Computed values

Si in Fd-3m, ordered alloy with B on 1 of 16 Si sites, neutral Si15B cell of symmetry F-43m, in tension along [111], other stresses relaxed by DFT-r2SCAN (remark: on a k-mesh that may miss the band edges) => calculated bandgap between the highest occupied and lowest unoccupied states when strained 12.5% in tension (zero if the guest species contributes free carriers) 0.00 eV, calculated bandgap between the highest occupied and lowest unoccupied states when strained 15% in tension (zero if the guest species contributes free carriers) 0.00 eV, calculated bandgap between the highest occupied and lowest unoccupied states when strained 16.2% in tension (zero if the guest species contributes free carriers) 0.00 eV, calculated bandgap between the highest occupied and lowest unoccupied states when strained 17.5% in tension (zero if the guest species contributes free carriers) 0.00 eV, calculated bandgap between the highest occupied and lowest unoccupied states when strained 18.8% in tension (zero if the guest species contributes free carriers) 0.00 eV, calculated bandgap between the highest occupied and lowest unoccupied states when strained 20% in tension (zero if the guest species contributes free carriers) 0.00 eV